{"formula": "La4CuPtO8", "sg": "Cmmm", "xc": "PBE", "remark": "doubtful: it includes the strain energy of another functional's geometry", "mixing enthalpy with respect to I4/mmm La₂CuO₄ and I4/mmm La₂PtO₄ [meV/atom]": -19.29}